Calculated properties

Task: estimate the PET-OMAD-S (machine-learned potential) result for AlIn2Sb2As (I-4m2, No. 119).
Answer: bulk modulus 49 GPa